DFT results

formula; space group; theory; density of states within about 0.2 eV of the Fermi level [states/eV per atom]
tetragonal LaCuSi; I-4m2; r2SCAN+D4; 0.619